First-principles data

Crystal; Symmetry; Case; experimental value; Theory; Remark; Result
Ac4Si3; I-43d; -; -; r2SCAN+rVV10; -; "density 7.23 g/cm³; cohesive energy 4.92 eV/atom; states at Fermi level 0.016 per eV per atom"
Rh2(SO4)3; R-3; -; -; HSE06; -; calculated band gap 3.66 eV
trigonal LaZnSbTe; P-3m1; -; -; r2SCAN+rVV10; -; bulk modulus 30 GPa
Cu7Se4; Pnma; -; -; r2SCAN; -; "density 6.66 g/cm³; energy above competing phases 33 meV/atom; cohesive energy 3.54 eV/atom; states at Fermi level 0.37 per eV per atom"
(001)-oriented tetragonal CaCo2P2 surface; I4/mmm; -; -; BEEF-vdW, on RPBE's structures; -; "adsorption energy of H by BEEF-vdW -0.05 eV; adsorption energy of N by BEEF-vdW -0.93 eV; adsorption energy of H less that of N by BEEF-vdW 0.89 eV"
rhombohedral ordered GaTe0.5Se0.5; R3m; -; -; the study of doping limits (r2SCAN+rVV10, against HSE06's band edges); -; p-type doping limit above the valence-band top -0.93 eV
CaMg2Pd9; R-3; -; -; r2SCAN; -; "density 9.11 g/cm³; cohesive energy 3.97 eV/atom; states at Fermi level 0.412 per eV per atom"
PbHg26Cd6Se32; P-43m; (100) surface; -; r2SCAN+rVV10; -; surface energy 0.33 J/m2
cubic Co3Ni; Pm-3m; -; -; r2SCAN; -; "shear modulus 86 GPa; Young's modulus 228 GPa"
tetragonal KBaScPoO6; P4/nmm; -; -; r2SCAN; -; bulk modulus 131 GPa
trigonal CoGa5(BO3)6; P-3; -; -; HSE06; -; calculated band gap 4.47 eV
MgIn10Se8S8; R-3m; -; -; r2SCAN+rVV10; -; energy above competing phases 30 meV/atom
orthorhombic YPtAlO5; Pbam; -; -; r2SCAN; -; volume 11.2 Å³/atom
PdS2; P-1; (101) surface; -; r2SCAN+rVV10; may be polar; surface energy 0.68 J/m2
(310)-oriented orthorhombic Sr3Be2ZnSi3 surface; Cmcm; -; -; r2SCAN; -; work function 3.43 eV
Ca2Ni9B; P6/mmm; -; -; r2SCAN; the magnetic order is undecided; "largest atomic moment 0.63 μB; magnetisation 0.24 T; size of the spin polarisation at Fermi level 60 %; lead of parallel spins over the best other order 1 meV per magnetic atom"
Y2WO6; C2/c; -; Y2WO6 (P21/m): density 6630 kg/m³; r2SCAN; -; "density 6.65 g/cm³; energy above competing phases 13 meV/atom; cohesive energy 7.00 eV/atom"
rhombohedral Co3NiIr4As24; R-3; -; -; r2SCAN; -; calculated band gap 0.00 eV
(100)-oriented orthorhombic Ba4Ti2Nb4O13 surface; Fmm2; -; -; r2SCAN; -; work function 0.92 eV
monoclinic Sc4Hf9S24; C2/m; -; -; r2SCAN+rVV10; -; magnetic moment 0.00 μB/atom
tetragonal Zn4PoSe3; I-42m; -; -; r2SCAN; -; calculated band gap 1.24 eV
Hf4AsTe7; P3m1; (0001) surface; -; r2SCAN; -; surface energy 0.06 J/m2
monoclinic Ca2HgO2(O2); C2/m; (111) slab; -; r2SCAN; -; ionization potential 4.81 eV
Cr5Al8; I4/m; -; -; r2SCAN; -; magnetic moment 0.00 μB/atom